At the r²SCAN level, LiRuIn2 in F-43m shows a density of 8.14 g/cm³, a cohesive energy of 3.06 eV/atom and a states at Fermi level of 0.574 per eV per atom.

According to r2SCAN+rVV10, monoclinic KPO<sub>2</sub>Br<sub>2</sub> in C2/c has a density of 2.93 g/cm³, an energy above competing phases of 51 meV/atom and a cohesive energy of 3.88 eV/atom.

According to r²SCAN, tetragonal barium zirconate (BaZrO<sub>3</sub>) in I4/mcm has a density of 6.18 g/cm³ and a cohesive energy of 6.85 eV/atom. In the lab, BaZrO3 (perovskite type, Pm-3m) shows a density of 6.232 g/cm³ (X-ray cell volume).

According to PBEsol, hexagonal CaCuAl in P-6m2 has a density of 3.52 g/cm³ and a states at Fermi level of 0.62 per eV per atom.

According to r2SCAN+rVV10, monoclinic Rb<sub>3</sub>Na<sub>5</sub>Ti<sub>4</sub>O<sub>12</sub> in P2 has a density of 3.64 g/cm³ and a cohesive energy of 5.26 eV/atom.

At the r²SCAN level, cubic ordered Ba<sub>0.875</sub>Sr<sub>0.125</sub> in Im-3m shows a density of 3.41 g/cm³, a cohesive energy of 2.01 eV/atom and a states at Fermi level of 1.14 per eV per atom.

According to r²SCAN, monoclinic lithium tetrafluoroaluminate (LiAlF<sub>4</sub>) in C2/m has a density of 1.88 g/cm³, an energy above competing phases of 111 meV/atom and a cohesive energy of 4.99 eV/atom.

At the r²SCAN level, Ga3Si5P2 in R-3m (no spin) shows a density of 3.33 g/cm³, a cohesive energy of 4.04 eV/atom and a states at Fermi level of 0.109 per eV per atom.

At the r2SCAN+D4 level, alpha-germanium telluride in R3m shows a density of 5.94 g/cm³ and an energy above competing phases of 20 meV/atom. As measured, GeTe (R3m) has a density of 6.2 g/cm³.

At the r²SCAN level, rhombohedral RuIr in R-3m shows a density of 17.58 g/cm³, an energy above competing phases of 40 meV/atom, a cohesive energy of 6.72 eV/atom and a states at Fermi level of 0.81 per eV per atom.

At the r²SCAN level, hexagonal Na3P in P63/mmc shows a density of 1.81 g/cm³ and an energy above competing phases of -176 meV/atom. In experiments on Na3P (P63/mmc), the density is 1.74 g/cm³ (hexagonal, calculated density).

According to r²SCAN, K2AlF5 in P4/mmm has a density of 2.59 g/cm³, an energy above competing phases of 10 meV/atom and a cohesive energy of 4.73 eV/atom. In the lab, K2AlF5 (K2AlF5-3, orthorhombic Pbcn) shows a density of 2.97 g/cm³ (single crystal, 293 K, X-ray density, single-crystal X-ray diffraction).

According to r2SCAN+rVV10, hexagonal CaEuSnCl<sub>6</sub> in P-6 has a density of 4.10 g/cm³ and a cohesive energy of 4.02 eV/atom.

According to r²SCAN, monoclinic KBiO<sub>2</sub> in Cm has a density of 6.50 g/cm³, an energy above competing phases of 117 meV/atom and a cohesive energy of 3.58 eV/atom.

According to r2SCAN+rVV10, Sc2(CN2)3 in C2/m has a density of 2.59 g/cm³ and a cohesive energy of 6.29 eV/atom.

At the r²SCAN level, tetragonal LaInSn<sub>2</sub> in P4/mmm shows a density of 7.43 g/cm³, an energy above competing phases of -4 meV/atom, a cohesive energy of 3.81 eV/atom and a states at Fermi level of 0.46 per eV per atom.

At the r²SCAN level, cubic Mo<sub>3</sub>Re<sub>2</sub>C in P4<sub>1</sub>32 shows a density of 13.59 g/cm³, an energy above competing phases of 82 meV/atom, a cohesive energy of 6.59 eV/atom and a states at Fermi level of 0.80 per eV per atom.

At the PBE level, cubic CaPd<sub>2</sub>Sn in Fm-3m shows a density of 7.90 g/cm³, an energy above competing phases of 38 meV/atom, a cohesive energy of 3.82 eV/atom and a states at Fermi level of 0.48 per eV per atom.

At the r²SCAN level, hexagonal ordered K<sub>0.5</sub>Li<sub>1.5</sub>Hg in P6/mmm shows a density of 5.23 g/cm³, a cohesive energy of 1.32 eV/atom and a states at Fermi level of 0.493 per eV per atom.

At the r2SCAN+rVV10 level, Na3O in P-3m1 shows a density of 1.73 g/cm³, an energy above competing phases of 93 meV/atom, a cohesive energy of 2.51 eV/atom and a states at Fermi level of 0.15 per eV per atom.

At the r²SCAN level, hexagonal Na<sub>3</sub>Mg<sub>3</sub>CuPb<sub>2</sub> in P-62m shows a density of 4.73 g/cm³, an energy above competing phases of 151 meV/atom, a cohesive energy of 2.06 eV/atom and a states at Fermi level of 0.43 per eV per atom.

At the r²SCAN level, Ruddlesden-Popper Ba2PbO4 in I4/mmm shows a density of 7.29 g/cm³, an energy above competing phases of -23 meV/atom and a cohesive energy of 4.82 eV/atom. As measured, Ba2PbO4 (I4/mmm) has a density of 7.34 g/cm³ (tetragonal).

According to r²SCAN, anti-K2NiF4-type Ba<sub>4</sub>Bi<sub>2</sub>O has a density of 6.21 g/cm³, an energy above competing phases of 6 meV/atom and a cohesive energy of 3.92 eV/atom.

According to r²SCAN, LiTm2PS2 in R3m has a density of 5.63 g/cm³ and an energy above competing phases of 25 meV/atom.